DFT results

compound, case, theory, CBM depth below vacuum [eV]
Bi2Te2Se, "2D slab, +1.5% biaxial strain in its plane", HSE06@PBE, 4.49